crystal  space group  case  theory  result
ZB GaAs  -  -1.2% (110) biaxial strain  r2SCAN  energy relative to the unstrained cell 3.490 meV/atom; mean in-plane stress, positive in tension -2.012 GPa
GeSb2STe3  -  sheet, -1.5% uniaxial strain in its plane, at right angles to a shortest lattice vector  PBEsol  energy relative to the unstrained cell 1.400 meV/atom; uniaxial stress, positive in tension -1.298 N/m
In8PAs7  I-42m  +0.75% biaxial strain in the (110) plane  MACE-MPA-0 (machine-learned potential)  energy relative to the unstrained cell 0.986 meV/atom; mean in-plane stress, positive in tension 0.717 GPa
Ga2CaAs2  R-3m  ε_[11-20] = +2%, uniaxial  PBE  energy relative to the unstrained cell 2.477 meV/atom; uniaxial stress, positive in tension 1.735 GPa
TiZrBa2O6  Amm2  -1.5% (001) biaxial strain  PET-OMat-S (machine-learned potential)  energy relative to the unstrained cell 6.028 meV/atom; mean in-plane stress, positive in tension -4.544 GPa
ordered Sn0.5Si0.5O2  P2  +1.6% (010) biaxial strain  rigid-ion Morse (force field)  energy relative to the unstrained cell 2.182 meV/atom; mean in-plane stress, positive in tension 1.406 GPa
TiHf2CN2  Imm2  +0.75% (001) biaxial strain  SevenNet-0 (machine-learned potential)  energy relative to the unstrained cell 1.746 meV/atom; mean in-plane stress, positive in tension 3.280 GPa
Ti4NbN5  C2/m  -2% uniaxial strain along [100]  PET-OMAD-S (machine-learned potential)  energy relative to the unstrained cell 3.646 meV/atom; uniaxial stress, positive in tension -5.995 GPa